{"formula": "HCN adsorbed on Si-terminated t-MoSi2(112)", "xc": "RPBE//rev-vdW-DF2", "remark": "the same calculation in rev-vdW-DF2 missed its lab check on binding energies; the surface itself rearranges", "harmonic-oscillator adsorption free energy at 10 Pa, 200 °C [eV]": 0.41, "harmonic-oscillator adsorption free energy at 10 Pa, 300 °C [eV]": 0.68, "harmonic-oscillator adsorption free energy at 10 Pa, 400 °C [eV]": 0.95}
{"formula": "monoclinic ZrO2", "sg": "P21/c", "case": "H on O's site, threefold O site, charge +1, no free-carrier scattering, averaged over directions", "xc": "PBEsol (partly with r2SCAN force constants) + T-matrix and Boltzmann transport", "remark": "the same calculation in r2SCAN missed its lab check on dopants that give free carriers; the defect's scattering is probably a little low; the host's anharmonic force constants fit less well than usual", "κ_ph (T = 300 K, n_def = 1 × 10¹⁷ cm⁻³) [W/m-K]": 10.7, "lattice thermal conductivity κ_L (300 K, 1e18 defects/cm³) [W/m-K]": 10.7, "lattice thermal conductivity κ_l (300 K, 1e19 defects/cm³) [W/m-K]": 10.7, "κ_ph (T = 300 K, N_def = 1 × 10²⁰ cm⁻³) [W/m-K]": 10.1, "lattice part of the thermal conductivity at 300 K with 1 × 10²¹ defects per cm³ [W/m-K]": 7.52}
{"formula": "surface reaction CH3N(C)CHCN(CH)CH3* + O* ⟶ CH3N(C)CHCN(C)CH3* + OH* on the Co(0001) slab", "xc": "r2SCAN+rVV10//rev-vdW-DF2", "remark": "not checked against measurements", "energy change of the surface reaction, each species adsorbed on its own [eV]": -0.05}
{"formula": "amorphous hydrogenated silicon with 10 at.% hydrogen content (simulated as H12Si108)", "case": "reaction Si-Si + NH3 → Si-NH2 + H-Si of one molecule with one Si-Si bond, at one 2.45 Å bond picked for a low product, with the attacked Si bonded to 1 H and 3 Si, and the leaving Si to 4 Si at angles of 109°, 119° and 122° to the bond, in the product", "xc": "r2SCAN+rVV10", "remark": "a learned potential made the glass", "net atomic charge on the attacked Si (Bader) [e]": 1.57, "q_Bader(leaving Si) [e]": 0.63, "Bader effective charge of the N atom originating from the molecule [e]": -1.62, "net atomic charge of the transferred H from Bader analysis [e]": -0.64}
{"formula": "ZnO", "sg": "P63mc, hexagonal", "case": "growth-type intrinsic stacking fault (I1) on (0001), with 2×10²⁰ free holes per cm³", "xc": "r2SCAN meta-GGA", "remark": "not checked against measurements", "fault energy per unit area [mJ/m²]": 34.0}
{"formula": "3C-SiC (F-43m) with Ga on 0.926% of the Si sites (4.5×10²⁰ cm⁻³)", "case": "periodic array of neutral dopants, at the undoped r2SCAN lattice, no spin-orbit coupling", "xc": "TASK on r2SCAN geometries", "remark": "not checked against measurements", "depth of E_F below the valence-band edge for rigid undoped-host bands with the same hole count [eV]": 0.068, "D(E_F) for rigid bands of the pure host at matched hole density [per eV per cm³]": 9.1e+21}
{"formula": "c-In2O3", "case": "Tc on the In site, in its lowest form at each charge", "xc": "HSE06 hybrid DFT", "remark": "the supercell may bias an open shell's anisotropy; not checked against measurements", "minimum dE_f/dε over defect orientations for biaxial tensile strain in the (001) plane, q = +2, E_F at the VBM [meV/%]": 35, "maximum dE_f/dε over defect orientations for biaxial tensile strain in the (001) plane, q = +2, E_F at the VBM [meV/%]": 50, "lowest slope of formation energy vs. tensile strain among defect orientations, uniaxial stress along [110], charge +2, Fermi level at the valence band maximum [meV/%]": 11, "formation energy change per unit tensile strain under [110] uniaxial stress, highest value over orientations, q = +2, E_F at the valence band maximum [meV/%]": 17}
{"formula": "near-interface nitrogen vacancy in the hBN/monolayer WSe2 heterostructure", "case": "1.9 Å into the h-BN from interface 1, total charge +2, reaction: H in the N vacancy → the vacancy + H on a nearby anion", "xc": "r2SCAN+rVV10", "remark": "one path at one site in one model; only H's modes are counted; not checked against measurements", "change in forward barrier height due to zero-point energy, for hydrogen [eV]": -0.045, "ZPE(TS) − ZPE(initial state), D isotope [eV]": -0.032, "ΔZPE‡_rev (H) [eV]": -0.178, "ZPE correction to the reverse activation energy (D) [eV]": -0.126, "zero-point energy contribution to ΔE of reaction, with hydrogen [eV]": 0.133, "reaction ZPE change, products minus reactants, with D [eV]": 0.094}
{"formula": "NiCl2(10-14) with one added NiCl2 unit", "case": "reaction Ni(PEt3)* + 2 Cl* → NiCl2(PEt3)(g) at the added Ni atom (originally bonded to 4 Cl), 1.44 nm² cell", "xc": "ωB97M-V//r2SCAN+rVV10", "remark": "not checked against measurements; a structure isn't fully relaxed; another spin state is close in energy", "etch product desorption energy [eV]": 2.47}
{"formula": "amorphous HfO2 with 6.7×10¹⁴ OH/cm²", "case": "reaction O-[C6H11]* + MoCl5 → O-MoCl4* + [C6H11]Cl at a full inhibitor layer of 3-hexyne (bound by hexyne + H* → C6H11*; 2.5 per nm²), 1.19 nm² cell, gas at 10 Pa", "xc": "transition-state theory on rev-vdW-DF2//r2SCAN+rVV10", "remark": "not checked against measurements; an unconfirmed saddle; one patch of a glass that a learned potential made; the adsorbed precursor is ionized, so this holds only at about one per cell; the separated products may be too high; with estimated vibrations", "log₁₀ of the net reaction rate per surface site (s⁻¹) at 250 °C, side reactions ignored": -7.6, "log₁₀ of the net reaction rate per surface site (s⁻¹) at 400 °C, side reactions ignored": -6.1, "log₁₀ of the net reaction rate per surface site (s⁻¹) at 550 °C, side reactions ignored": -5.1}
{"formula": "clean tungsten (110) surface", "case": "reaction Mo(C6H6)2 → C12H11Mo* + H* (by C-H scission) at a full inhibitor layer of bis(dimethylamino)dimethylsilane (bound by SiMe2(NMe2)2 → SiC4H12N* + C2H6N*; 1.3 per nm²), less one molecule per cell,, 1.48 nm² cell, gas at 10 Pa", "xc": "transition-state theory on optB88-vdW//r2SCAN+rVV10", "remark": "not checked against measurements; a structure isn't fully relaxed; with estimated vibrations", "log10 of the reaction probability at 250 °C": 0.0}
{"formula": "antipolar orthorhombic (Pbca) Hf0.5Zr0.5O2 doped with 6.25 cat.% Sc, charge-compensated by oxygen vacancies on 1.56% of the O sites", "case": "stress-free, one quasi-random Hf15Zr15Sc2O63 cell", "xc": "r2SCAN+rVV10", "CN_eff(O)": 3.4, "average length of bonds to O [Å]": 2.136}
{"formula": "an isolated pair of neutral Be and Rh atoms", "case": "lowest electronic state found, relative to the separate atoms", "xc": "scalar-relativistic PBE0", "remark": "not checked against measurements", "energy relative to the separated atoms at R = 0.125 Å [eV]": 8311.1, "energy relative to the separated atoms at R = 0.15 Å [eV]": 6015.1, "energy relative to the separated atoms at R = 0.2 Å [eV]": 3538.1, "energy relative to the separated atoms at R = 0.25 Å [eV]": 2289.2, "energy relative to the separated atoms at R = 0.3 Å [eV]": 1530.2, "energy relative to the separated atoms at R = 0.35 Å [eV]": 1044.3}
{"formula": "gas-phase bond fission of TaHCl yielding TaCl + H", "xc": "ωB97M-V//ωB97X-D3(BJ)", "remark": "not checked against measurements; includes a large, rough spin-orbit shift; a ground state's spin is unsure", "0 K bond dissociation energy [eV]": 2.77}
{"formula": "a-InGaZnO4 (low density, 5.53 g/cc)", "case": "O atom (bonded to 1 In, 1 Ga and 1 Zn; to 1 In, 1 Ga and 2 Zn without the defect; 2.55 Å from the defect) at an O vacancy (charge 0; the missing O was bonded to 2 In and 1 Ga; nearest metals In at 1.5 Å, In at 2.0 Å, Ga at 2.9 Å, Ga at 3.2 Å and In at 3.2 Å)", "xc": "r2SCAN meta-GGA", "remark": "such values missed their lab check; a learned potential made the glass", "¹⁷O QCC (C_Q) [MHz]": 4.96, "quadrupolar asymmetry parameter η_Q": 0.77}
{"formula": "gas-phase reaction Ta(OH)2 → Ta(OH) + OH", "xc": "a collision-limit estimate on ωB97M(2)//PBE0-D3(BJ)", "remark": "not checked against measurements; a ground state's spin is unsure; spin-orbit coupling is treated only roughly", "upper bound on log10(k∞/s⁻¹) at 200 °C": -45.3, "upper bound on log10(k∞/s⁻¹) at 300 °C": -34.4, "upper bound on log10(k∞/s⁻¹) at 400 °C": -26.7}